First-principles data

r2SCAN gives cleavage through a sheet of interstitial H in the (10-10) plane of Si3N4 in P63/m (β-Si3N4-type structure, 9.06 H per nm² or 2 per primitive cell of the plane, neutral cell, cut between atomic planes 1.24 Å apart, with Si outermost on both sides) (remark: not checked against measurements; the guest affects this cut only indirectly) a change in the work of rigid separation from the pure host value, per hydrogen atom of 0.01 eV, a theoretical cohesive strength for rigid-block separation of 56.5 GPa and a change in peak cohesive stress (σ_max − σ_max,pure)/σ_max,pure of 0.0 %.